Computed values

CaO2 [#63], +1.5% (001) biaxial strain by PBEsol (remark: without LO-TO splitting) → top optical phonon 888 cm-1
H2S3SeY2 [#6], +0.75% [010] uniaxial strain by HSE06+D3(BJ) (remark: without LO-TO splitting) → top optical phonon 2667 cm-1
NbPd6Sb [#123] by PBEsol (remark: without LO-TO splitting) → top optical phonon 205 cm-1
CaAg2SiS3Se [P1] by PBEsol (remark: without LO-TO splitting) → top optical phonon 504 cm-1
ordered HfAuIn0.25Ga0.75 [#215], at 1 GPa by r2SCAN (remark: without LO-TO splitting) → top optical phonon 195 cm-1
Hg2Zn2Se3Te [P-4m2] by WC (remark: without LO-TO splitting) → top optical phonon 216 cm-1
AuInTe2 [#1], +1.6% (001) biaxial strain, out-of-plane dimension fixed by PBEsol (remark: without LO-TO splitting) → top optical phonon 180 cm-1
Pb4CdTeSe4 [I4/m] by PET-OMAD-S (machine-learned potential) (remark: without LO-TO splitting) → top optical phonon 127 cm-1
Cd3SnTe4 [#121] by PET-OMAD-S (machine-learned potential) (remark: without LO-TO splitting) → top optical phonon 148 cm-1
AgAuCdS4Si [#82] by MACE-MPA-0 (machine-learned potential) (remark: without LO-TO splitting) → top optical phonon 448 cm-1
KAlSe2 [R-3m] by r2SCAN (remark: without LO-TO splitting) → top optical phonon 360 cm-1
AuCl6InLi2 [#146] by MACE-MPA-0 (machine-learned potential) (remark: without LO-TO splitting) → top optical phonon 305 cm-1